r2SCAN-L run on AlScN2 (C2/m), biaxially strained by +3% in the (100) plane finished: energy relative to the unstrained structure = 27.39 meV atom⁻¹, average in-plane stress (tensile positive) = 14.47 GPa
BEEF-vdW run on beta-cristobalite silicon dioxide (I-42d), biaxially strained by +1.6% in the (001) plane finished: energy relative to the unstrained structure = 0.650 meV atom⁻¹, average in-plane stress (tensile positive) = 0.727 GPa